Relaxed structures from a DFT study of these cases:
- C on O's site with added H near the interface of amorphous HfO2 on amorphous InGaZnO4
- C on O's site near the interface of amorphous HfO2 on amorphous InGaZnO4

They can include metastable forms and reference structures, such as a clean host or a free molecule. Learned potentials proposed many of the starting structures, and made any amorphous part.

A periodic cell (CGa20HHf40In20O159Zn20, charge +5), relaxed in r2SCAN:
261
Lattice="11 0 0 0 11 0 0 0 26.3517" pbc="T T T"
O 7.921 1.139 0.086
O 6.083 8.481 0.146
In 1.81 9.411 0.213
O 5.315 0.14 0.419
Ga 0.942 4.541 0.61
O 3.492 8.28 0.715
In 9.601 2.264 0.828
O 10.407 5.741 0.844
Zn 5.361 2.094 0.937
O 0.268 8.105 1.175
O 4.486 4.994 1.594
O 7.71 9.828 1.569
O 7.384 5.701 1.72
Zn 7.157 7.765 1.694
In 1.982 1.157 1.849
O 1.864 5.69 1.82
In 4.92 9.667 1.792
In 9.783 9.762 1.751
O 0.965 3.034 1.936
O 0.813 10.383 1.941
Zn 7.375 0.725 2.043
O 3.796 2.183 2.127
Ga 9.172 5.626 2.229
In 3.684 6.788 2.274
O 6.674 2.582 2.381
Zn 3.041 3.943 2.408
Zn 6.089 4.429 2.514
Ga 0.706 6.939 2.531
O 8.976 7.616 2.545
O 9.378 3.762 2.607
O 9.381 0.906 2.652
O 5.449 7.879 2.837
O 3.299 10.548 2.842
O 5.978 10.974 3.316
O 2.037 7.949 3.421
Zn 4.41 1.103 3.621
Ga 1.679 9.846 3.607
Zn 8.155 2.718 3.725
O 10.582 5.981 3.708
In 0.292 3.873 3.788
O 1.354 0.791 4.106
O 2.295 4.085 4.219
O 5.919 4.94 4.428
O 3.869 6.461 4.606
O 10.676 9.365 4.562
In 10.316 0.63 4.676
In 5.984 7.081 4.72
In 9.34 7.658 4.65
Ga 6.987 10.292 4.661
O 7.443 8.565 4.836
O 10.236 2.801 5.224
O 8.372 0.329 5.32
Ga 2.946 7.845 5.303
O 3.956 2.019 5.353
O 7.298 2.797 5.425
In 3.93 4.427 5.411
O 2.364 9.586 5.432
O 7.899 6.203 5.833
In 2.363 0.734 6.01
Ga 7.077 4.513 5.963
Zn 5.699 1.874 6.067
O 5.973 10.824 6.13
O 1.354 7.226 6.214
O 4.693 8.114 6.446
Zn 0.517 9.353 6.443
O 10.27 6.894 6.649
O 0.369 0.378 6.669
C 0.522 6.591 6.925
Ga 10.051 3.076 7.033
Ga 7.806 0.562 7.103
O 5.531 4.751 7.055
Ga 4.917 9.796 7.244
H 2.232 3.89 7.303
O 3.007 4.486 7.316
O 8.624 4.321 7.542
Zn 5.412 6.718 7.647
O 3.39 10.797 7.641
Ga 8.728 6.191 7.683
O 6.479 1.742 7.841
O 9.138 1.736 7.898
O 0.605 3.448 7.943
O 8.601 10.106 7.914
O 0.417 9.085 8.405
Zn 0.938 5.349 8.466
O 7.235 6.995 8.491
In 10.383 0.046 8.654
Ga 4.43 4.303 8.797
O 5.796 10.034 8.821
Zn 1.7 2.387 9.141
In 7.668 2.997 9.096
Zn 5.211 1.043 9.206
O 4.362 6.179 9.157
O 9.994 6.321 9.246
O 3.746 2.618 9.286
In 7.556 8.955 9.266
Ga 2.617 10.242 9.273
O 1.291 0.444 9.551
Ga 10.815 8.056 9.833
O 3.438 8.669 9.807
O 6.094 4.298 9.883
O 1.98 5.298 10.072
Ga 2.931 6.905 10.407
O 3.939 0.13 10.475
O 9.724 0.812 10.5
O 9.268 8.809 10.536
O 6.558 1.68 10.564
In 6.149 6.344 10.602
O 8.716 3.702 10.778
Ga 9.415 5.438 10.802
O 6.343 8.496 10.933
O 1.231 7.778 10.963
Ga 4.731 9.441 10.982
O 1.362 2.534 11.051
In 8.005 0.523 11.5
Zn 0.436 0.669 11.504
In 3.397 1.904 11.479
O 8.034 6.322 11.59
Ga 1.57 4.295 11.672
O 4.321 6.674 11.729
Zn 6.635 3.285 11.792
O 10.806 4.99 11.904
O 3.448 3.926 12.012
In 8.629 8.339 12.543
O 0.324 9.959 12.499
In 9.684 3.115 12.64
O 4.44 9.557 12.778
Ga 4.306 5.254 12.886
Ga 1.019 8.275 12.85
O 7.806 2.063 12.983
O 6.066 4.566 13.095
O 7.752 10.3 13.08
O 2.789 1.065 13.271
O 10.803 1.536 13.253
O 10.389 7.439 13.332
O 1.97 6.673 13.385
O 1.218 3.921 13.593
Zn 7.667 5.735 13.749
Zn 5.741 8.548 13.656
O 7.281 7.586 13.871
Zn 10.453 10.657 14.015
O 9.329 4.586 14.056
Hf 0.194 5.696 14.144
Zn 3.263 10.321 14.116
Hf 1.518 2.117 14.453
Hf 7.432 0.904 14.723
O 4.193 5.526 14.701
O 1.867 8.874 14.655
O 5.682 2.252 15.123
Hf 2.978 7.179 15.225
O 4.732 8.229 15.335
O 9.066 10.869 15.338
Hf 5.578 4.23 15.437
O 0.747 0.319 15.503
O 8.491 2.331 15.739
O 7.286 5.142 15.684
O 2.948 2.652 15.83
O 1.628 5.704 15.791
O 6.096 10.795 15.779
O 0.193 2.796 15.929
O 10.176 6.009 15.92
O 3.349 10.727 16.035
Hf 9.152 4.268 16.233
Hf 4.53 1.242 16.54
Hf 10.075 1.179 16.561
Hf 1.352 9.735 16.718
Hf 5.848 9.015 16.829
O 7.531 8.024 16.976
O 2.422 7.874 17.11
O 10.824 8.268 17.137
O 5.348 4.335 17.373
Hf 0.604 6.412 17.429
Hf 1.781 3.361 17.466
O 10.89 4.349 17.648
O 10.518 10.622 17.828
O 5.885 1.491 18.036
O 8.303 4.661 18.006
O 5.089 7.415 17.957
O 3.489 2.269 18.247
Hf 6.785 6.142 18.18
Hf 9.076 8.766 18.158
O 9.383 2.036 18.277
O 2.286 10.263 18.359
O 2.124 5.159 18.537
O 5.117 9.951 18.545
O 8.002 10.425 18.569
O 1.052 1.983 18.655
Hf 3.566 8.512 19.016
Hf 5.234 3.227 19.13
O 8.147 7.215 19.243
Hf 9.857 3.845 19.327
O 10.639 6.128 19.35
Hf 9.701 0.49 19.612
Hf 6.353 0.285 19.728
Hf 2.574 0.865 19.654
O 1.721 7.785 19.718
O 5.917 5.311 19.766
O 10.032 8.865 20.011
O 6.873 2.538 20.144
O 4.588 1.315 20.363
Hf 1.442 5.773 20.372
O 0.518 0.192 20.626
O 8.7 4.854 20.614
O 3.007 9.958 20.637
O 0.48 4.046 20.736
O 4.328 7.65 20.69
O 9.711 2.253 20.75
O 4.163 3.886 20.751
O 8.156 0.208 20.921
Hf 9.335 6.789 20.922
Hf 0.843 9.138 21.056
O 2.296 2.011 21.362
Hf 4.74 5.756 21.537
O 6.021 9.982 21.457
Hf 7.534 3.596 21.696
Hf 0.409 2.25 21.839
O 0.247 7.045 21.798
O 7.939 7.901 21.911
O 2.627 5.954 22.009
Hf 4.146 2.363 22.243
Hf 4.213 9.314 22.215
O 6.539 5.268 22.386
Hf 7.924 9.879 22.414
O 2.14 8.701 22.64
O 10.101 9.588 22.61
O 4.067 0.305 22.824
O 6.181 2.47 22.849
O 9.022 5.784 22.929
O 5.139 7.448 23.146
O 8.727 2.98 23.222
O 4.197 4.323 23.174
O 0.66 0.879 23.48
O 0.448 3.442 23.499
Hf 7.307 6.829 23.531
Hf 1.639 6.963 23.453
O 8.571 0.189 24.04
O 7.224 8.844 24.146
O 3.278 2.208 24.268
Hf 9.78 4.452 24.265
Hf 10.456 10.489 24.36
O 6.191 0.356 24.506
Hf 7.32 2.086 24.545
O 3.961 9.416 24.516
O 0.169 6.078 24.625
Hf 4.203 0.398 24.839
O 3.077 6.404 24.877
O 0.673 8.71 24.924
Hf 1.259 2.163 24.99
Hf 4.13 4.357 25.076
O 5.724 5.851 25.209
Hf 4.651 7.649 25.192
O 8.469 6.55 25.308
O 5.604 2.982 25.6
O 8.309 3.701 25.595
Hf 7.296 10.115 25.775
O 10.818 3.463 25.912
Hf 10.229 7.37 25.851
O 9.355 9.35 25.93
O 10.877 0.896 25.98
O 2.354 3.815 25.983
O 2.467 0.444 26.142
Zn 7.216 5.156 26.21

A periodic cell (CGa20HHf40In20O159Zn20, charge +5), relaxed in r2SCAN:
261
Lattice="11 0 0 0 11 0 0 0 26.3517" pbc="T T T"
O 7.903 1.135 0.073
In 1.811 9.445 0.136
O 6.086 8.489 0.157
O 5.301 0.153 0.424
Ga 0.971 4.541 0.571
O 3.487 8.312 0.676
In 9.581 2.281 0.797
Zn 5.38 2.115 0.921
O 10.448 5.796 0.865
O 0.222 8.184 1.11
O 4.506 4.981 1.573
O 7.759 9.817 1.568
O 1.915 5.712 1.72
O 7.363 5.676 1.691
Zn 7.159 7.759 1.716
In 2.031 1.204 1.788
In 4.895 9.681 1.794
O 0.851 10.489 1.776
O 1.012 3.073 1.917
In 9.815 9.772 1.862
Zn 7.362 0.717 2.021
O 3.822 2.201 2.123
Ga 9.148 5.602 2.224
In 3.706 6.791 2.186
Ga 0.62 6.872 2.335
O 6.644 2.586 2.396
Zn 3.054 3.962 2.413
O 9.378 3.756 2.572
Zn 6.09 4.441 2.552
O 8.959 7.527 2.561
O 9.332 1.013 2.662
O 5.429 7.889 2.829
O 3.281 10.55 2.874
O 1.916 7.97 3.233
O 5.989 10.966 3.315
Ga 1.554 9.904 3.488
Zn 4.434 1.113 3.606
O 10.643 5.918 3.632
Zn 8.178 2.67 3.687
In 0.295 3.857 3.769
O 10.576 9.544 3.972
O 1.346 0.833 4.077
O 2.305 4.099 4.214
O 5.875 5.038 4.452
O 3.796 6.517 4.596
In 9.434 7.752 4.614
In 10.315 0.638 4.67
Ga 7.012 10.297 4.659
In 5.93 7.186 4.768
O 7.503 8.574 4.767
Ga 2.543 7.715 4.975
O 10.263 2.794 5.243
O 8.389 0.322 5.35
O 3.97 2.002 5.351
O 7.295 2.837 5.386
In 3.89 4.488 5.444
O 2.214 9.482 5.363
In 2.382 0.726 5.933
Ga 7.027 4.543 5.932
O 7.895 6.205 5.937
Zn 5.721 1.893 6.059
C 10.952 6.945 6.148
O 5.997 10.829 6.138
O 1.236 7.02 6.158
O 4.97 8.074 6.505
O 0.399 0.285 6.657
Zn 0.919 9.365 6.795
Ga 10.007 3.075 7.036
O 10.495 6.11 6.989
Ga 7.79 0.529 7.122
O 5.507 4.71 7.08
Ga 4.968 9.751 7.243
O 2.996 4.487 7.347
H 2.136 4.024 7.365
O 8.582 4.247 7.636
O 3.329 10.632 7.56
Ga 8.657 6.107 7.714
Zn 5.433 6.678 7.71
O 6.482 1.738 7.845
O 9.149 1.691 7.896
O 0.556 3.456 7.981
O 8.572 10.079 7.958
O 0.316 9.013 8.519
O 7.255 6.929 8.626
In 10.355 0.03 8.667
Ga 4.406 4.282 8.803
Zn 0.612 5.221 8.78
O 5.786 10.046 8.851
Zn 1.708 2.366 9.127
In 7.652 2.972 9.131
Zn 5.245 1.032 9.224
O 4.355 6.152 9.208
O 3.743 2.583 9.291
In 7.534 8.928 9.307
Ga 2.68 10.265 9.299
O 9.999 6.296 9.383
O 1.296 0.417 9.516
O 3.427 8.66 9.839
O 6.066 4.262 9.925
Ga 10.782 8.038 9.989
O 1.964 5.285 10.119
Ga 2.929 6.889 10.436
O 3.953 0.126 10.485
O 9.731 0.798 10.518
O 6.568 1.65 10.586
In 6.128 6.31 10.646
O 9.224 8.797 10.62
O 8.676 3.683 10.841
Ga 9.356 5.419 10.92
O 1.365 2.513 11.043
O 1.246 7.756 11.034
O 6.324 8.469 10.964
Ga 4.728 9.421 11.006
In 8.017 0.496 11.522
Zn 0.446 0.657 11.514
In 3.401 1.899 11.485
Ga 1.567 4.261 11.716
O 7.989 6.31 11.688
Zn 6.631 3.27 11.819
O 4.304 6.665 11.774
O 10.795 4.952 11.945
O 3.447 3.909 12.03
O 0.307 9.938 12.506
In 8.611 8.335 12.627
In 9.663 3.085 12.693
O 4.434 9.562 12.794
Ga 4.291 5.237 12.918
Ga 1.022 8.264 12.908
O 7.791 2.034 13.005
O 6.05 4.546 13.127
O 7.724 10.289 13.107
O 2.773 1.045 13.259
O 10.804 1.515 13.259
O 1.96 6.639 13.428
O 10.385 7.415 13.356
O 1.222 3.893 13.615
Zn 5.722 8.544 13.676
Zn 7.641 5.734 13.797
O 7.259 7.59 13.949
Zn 10.445 10.648 14.023
O 9.313 4.574 14.082
Zn 3.255 10.309 14.127
Hf 0.192 5.668 14.175
Hf 1.522 2.087 14.472
Hf 7.416 0.883 14.743
O 4.183 5.503 14.732
O 1.858 8.856 14.66
O 5.672 2.23 15.132
Hf 2.969 7.149 15.251
O 4.706 8.218 15.345
O 9.06 10.855 15.347
O 0.738 0.307 15.504
Hf 5.573 4.207 15.451
O 8.482 2.318 15.746
O 7.275 5.131 15.715
O 2.949 2.644 15.83
O 1.621 5.664 15.822
O 6.075 10.771 15.779
O 0.182 2.79 15.926
O 10.167 5.997 15.938
O 3.324 10.721 16.033
Hf 9.148 4.25 16.254
Hf 4.519 1.222 16.547
Hf 10.069 1.171 16.567
Hf 1.333 9.723 16.725
Hf 5.843 8.992 16.833
O 7.523 7.998 16.978
O 2.403 7.861 17.118
O 10.811 8.257 17.132
O 5.333 4.33 17.381
Hf 0.592 6.405 17.449
Hf 1.778 3.365 17.465
O 10.883 4.336 17.658
O 10.516 10.61 17.824
O 5.885 1.484 18.026
O 8.295 4.643 18.021
O 5.079 7.4 17.957
O 3.484 2.261 18.241
Hf 6.784 6.128 18.177
Hf 9.066 8.752 18.156
O 9.375 2.022 18.279
O 2.275 10.252 18.354
O 2.119 5.154 18.545
O 5.103 9.946 18.529
O 1.047 1.974 18.637
O 7.99 10.411 18.553
Hf 3.555 8.505 19.012
Hf 5.229 3.219 19.128
O 8.142 7.203 19.243
Hf 9.852 3.831 19.338
O 10.63 6.125 19.353
Hf 9.696 0.471 19.612
Hf 2.569 0.858 19.645
Hf 6.348 0.279 19.717
O 1.709 7.779 19.71
O 5.924 5.298 19.769
O 10.024 8.868 20.001
O 6.871 2.53 20.134
O 4.586 1.312 20.348
Hf 1.436 5.769 20.38
O 0.52 0.185 20.611
O 8.704 4.847 20.623
O 3.005 9.955 20.622
O 9.712 2.234 20.746
O 4.151 3.889 20.737
O 0.476 4.04 20.727
O 4.319 7.644 20.678
O 8.144 0.201 20.905
Hf 9.328 6.788 20.928
Hf 0.836 9.135 21.05
O 2.295 2.012 21.34
O 6.013 9.977 21.437
Hf 4.736 5.759 21.528
Hf 7.513 3.601 21.686
Hf 0.41 2.24 21.826
O 0.244 7.048 21.795
O 7.925 7.902 21.902
O 2.622 5.954 22.008
Hf 4.143 2.366 22.225
Hf 4.206 9.314 22.204
O 6.536 5.274 22.38
Hf 7.906 9.879 22.405
O 2.142 8.701 22.621
O 10.083 9.596 22.586
O 4.07 0.305 22.801
O 6.174 2.46 22.836
O 9.024 5.806 22.922
O 5.129 7.456 23.128
O 8.713 3.002 23.207
O 4.206 4.336 23.151
O 0.676 0.876 23.445
O 0.434 3.446 23.476
Hf 7.3 6.827 23.528
Hf 1.64 6.972 23.455
O 8.562 0.214 24
O 7.203 8.84 24.141
O 3.29 2.22 24.224
Hf 9.777 4.463 24.253
Hf 10.439 10.509 24.336
O 6.196 0.344 24.502
Hf 7.324 2.074 24.526
O 3.95 9.428 24.503
O 0.167 6.088 24.616
Hf 4.212 0.415 24.812
O 3.087 6.419 24.871
O 0.669 8.72 24.867
Hf 1.259 2.173 24.956
Hf 4.141 4.364 25.051
O 5.734 5.865 25.181
Hf 4.664 7.67 25.175
O 8.467 6.529 25.301
O 5.61 2.987 25.576
O 8.319 3.684 25.593
Hf 10.208 7.413 25.808
Hf 7.311 10.104 25.781
O 10.847 0.943 25.911
O 10.823 3.494 25.898
O 2.369 3.802 25.939
O 9.342 9.365 25.871
O 2.47 0.49 26.076
Zn 7.2 5.131 26.197

A periodic cell (CGa20HHf40In20O159Zn20, charge +4, net moment 1 μB), relaxed in r2SCAN:
261
Lattice="11 0 0 0 11 0 0 0 26.3517" pbc="T T T"
O 7.944 1.173 0.084
O 6.084 8.49 0.13
In 1.801 9.417 0.22
O 5.32 0.151 0.414
Ga 0.913 4.524 0.608
O 3.492 8.287 0.7
O 10.383 5.726 0.826
Zn 5.357 2.103 0.943
In 9.667 2.218 0.881
O 0.281 8.082 1.166
O 4.492 5.009 1.573
O 7.695 9.844 1.553
O 7.384 5.719 1.721
Zn 7.151 7.781 1.694
O 1.854 5.666 1.815
In 4.922 9.681 1.793
In 9.772 9.726 1.787
In 1.978 1.154 1.857
O 0.88 2.991 1.91
O 0.806 10.374 1.934
Zn 7.38 0.739 2.049
O 3.779 2.201 2.118
Ga 9.169 5.628 2.232
In 3.68 6.797 2.269
O 6.654 2.587 2.394
Zn 3.054 3.966 2.41
Zn 6.089 4.446 2.518
Ga 0.714 6.931 2.538
O 8.98 7.641 2.53
O 9.356 3.762 2.618
O 9.383 0.874 2.654
O 5.444 7.889 2.828
O 3.294 10.561 2.829
O 5.971 10.986 3.317
O 2.043 7.949 3.407
Zn 4.406 1.125 3.625
Ga 1.678 9.851 3.608
Zn 8.128 2.744 3.745
O 10.569 5.983 3.701
In 0.278 3.856 3.793
O 1.34 0.791 4.104
O 2.281 4.081 4.202
O 5.948 4.957 4.432
O 3.862 6.45 4.587
O 10.676 9.357 4.552
In 10.303 0.618 4.689
In 5.977 7.09 4.72
In 9.334 7.66 4.656
Ga 6.961 10.296 4.674
O 7.437 8.57 4.821
O 10.226 2.79 5.234
O 8.351 0.327 5.328
O 3.966 2.054 5.349
Ga 2.966 7.849 5.305
In 3.931 4.414 5.403
O 2.372 9.59 5.414
O 7.303 2.806 5.452
O 7.936 6.214 5.852
In 2.352 0.764 6.025
Ga 7.09 4.53 5.977
Zn 5.699 1.88 6.085
O 1.371 7.248 6.226
O 5.954 10.814 6.152
O 4.681 8.105 6.446
Zn 0.553 9.351 6.444
O 0.34 0.344 6.677
O 10.294 6.938 6.689
C 0.543 6.606 6.94
Ga 10.043 3.083 7.042
Ga 7.8 0.549 7.114
O 5.538 4.746 7.066
H 2.271 3.857 7.288
O 2.993 4.514 7.316
Ga 4.884 9.788 7.265
O 8.629 4.329 7.566
Zn 5.42 6.715 7.645
Ga 8.747 6.201 7.699
O 3.334 10.745 7.651
O 6.472 1.721 7.862
O 9.124 1.738 7.905
O 8.625 10.092 7.921
O 0.6 3.438 7.953
Zn 0.996 5.329 8.436
O 7.242 6.991 8.511
O 0.593 9.104 8.478
In 10.372 0.075 8.666
Ga 4.444 4.303 8.794
O 5.785 10.018 8.84
Zn 1.712 2.364 9.13
In 7.656 2.993 9.103
Zn 5.16 1.034 9.197
O 4.379 6.174 9.166
Ga 2.45 10.109 9.206
O 3.744 2.626 9.266
O 10.017 6.34 9.262
In 7.561 8.953 9.277
O 1.262 0.451 9.573
O 3.43 8.637 9.789
O 6.097 4.294 9.908
Ga 10.85 8.051 9.861
O 1.988 5.303 10.081
O 3.881 0.117 10.438
Ga 2.95 6.895 10.425
O 9.694 0.818 10.521
O 9.293 8.809 10.533
O 6.511 1.676 10.577
In 6.162 6.352 10.599
O 8.725 3.705 10.773
Ga 9.431 5.438 10.801
O 6.34 8.505 10.945
Ga 4.719 9.473 10.921
O 1.253 7.778 11.004
O 1.363 2.53 11.05
In 7.959 0.512 11.493
Zn 0.422 0.665 11.503
In 3.391 1.871 11.468
O 8.05 6.32 11.598
Ga 1.579 4.283 11.666
O 4.338 6.656 11.75
Zn 6.602 3.276 11.793
O 10.816 4.984 11.914
O 3.46 3.9 12.011
In 8.642 8.339 12.545
O 0.31 9.957 12.511
In 9.67 3.103 12.624
O 4.433 9.555 12.738
Ga 4.312 5.227 12.89
Ga 1.024 8.28 12.874
O 7.793 2.058 12.983
O 6.074 4.55 13.121
O 7.787 10.303 13.099
O 2.793 1.056 13.28
O 10.801 1.54 13.261
O 10.395 7.432 13.345
O 1.974 6.667 13.406
O 1.24 3.92 13.595
Zn 5.718 8.507 13.586
Zn 7.679 5.736 13.739
O 7.276 7.585 13.861
Zn 10.434 10.664 14.014
O 9.334 4.574 14.055
Hf 0.202 5.683 14.14
Zn 3.283 10.308 14.102
Hf 1.522 2.113 14.444
Hf 7.439 0.9 14.723
O 4.192 5.506 14.708
O 1.873 8.871 14.659
O 5.686 2.248 15.128
Hf 2.982 7.162 15.226
O 4.733 8.219 15.303
Hf 5.595 4.227 15.431
O 9.068 10.867 15.359
O 0.751 0.318 15.504
O 8.498 2.332 15.736
O 7.296 5.152 15.687
O 2.951 2.64 15.832
O 1.635 5.684 15.804
O 6.1 10.797 15.78
O 0.2 2.801 15.927
O 10.184 6.007 15.917
O 3.363 10.713 16.028
Hf 9.158 4.268 16.229
Hf 4.531 1.238 16.538
Hf 10.084 1.182 16.563
Hf 1.359 9.735 16.709
Hf 5.84 9.008 16.801
O 7.529 8.032 16.967
O 2.424 7.872 17.109
O 10.826 8.27 17.131
O 5.36 4.339 17.371
Hf 0.605 6.414 17.428
Hf 1.785 3.366 17.458
O 10.892 4.35 17.649
O 10.524 10.623 17.829
O 5.086 7.412 17.941
O 5.888 1.494 18.034
O 8.306 4.661 18.004
Hf 9.077 8.771 18.149
O 3.493 2.277 18.248
Hf 6.784 6.141 18.17
O 9.384 2.037 18.275
O 2.295 10.267 18.351
O 2.126 5.162 18.54
O 5.124 9.948 18.531
O 1.056 1.982 18.642
O 8.008 10.43 18.569
Hf 3.57 8.516 19.01
Hf 5.237 3.232 19.128
O 8.148 7.218 19.233
Hf 9.857 3.846 19.325
O 10.639 6.135 19.346
Hf 9.704 0.489 19.609
Hf 2.577 0.869 19.65
Hf 6.355 0.285 19.721
O 1.723 7.792 19.714
O 5.917 5.319 19.76
O 10.031 8.87 20.004
O 6.878 2.548 20.141
O 4.592 1.32 20.36
Hf 1.441 5.779 20.372
O 0.524 0.192 20.618
O 8.701 4.858 20.608
O 3.013 9.965 20.631
O 9.723 2.252 20.739
O 0.48 4.052 20.733
O 4.33 7.654 20.683
O 4.167 3.892 20.751
O 8.156 0.217 20.918
Hf 9.332 6.793 20.917
Hf 0.843 9.142 21.053
O 2.298 2.018 21.355
O 6.024 9.985 21.448
Hf 4.738 5.764 21.538
Hf 7.533 3.604 21.697
Hf 0.411 2.253 21.838
O 0.243 7.05 21.793
O 7.939 7.909 21.905
O 2.624 5.962 22.007
Hf 4.149 2.37 22.244
Hf 4.217 9.324 22.215
O 6.536 5.277 22.38
Hf 7.931 9.887 22.412
O 2.14 8.707 22.634
O 10.104 9.592 22.601
O 4.076 0.316 22.82
O 6.182 2.485 22.848
O 9.012 5.788 22.922
O 5.138 7.456 23.14
O 8.746 2.963 23.197
O 4.194 4.331 23.177
O 0.66 0.879 23.47
O 0.459 3.445 23.492
Hf 7.301 6.842 23.528
Hf 1.634 6.972 23.457
O 8.579 0.188 24.04
O 7.223 8.861 24.135
Hf 9.774 4.452 24.25
O 3.273 2.212 24.259
Hf 10.46 10.486 24.363
O 6.199 0.373 24.507
Hf 7.328 2.106 24.549
O 3.974 9.428 24.5
O 0.159 6.08 24.615
Hf 4.211 0.41 24.84
O 3.067 6.413 24.872
O 0.676 8.706 24.916
Hf 1.258 2.159 24.983
Hf 4.122 4.362 25.081
O 5.711 5.861 25.203
Hf 4.645 7.661 25.194
O 8.455 6.591 25.301
O 8.264 3.76 25.523
O 5.585 2.978 25.595
Hf 10.227 7.373 25.85
Hf 7.306 10.13 25.773
O 10.786 3.445 25.894
O 9.361 9.354 25.933
O 10.898 0.877 25.968
O 2.335 3.815 25.98
O 2.477 0.446 26.136
Zn 7.212 5.197 26.211
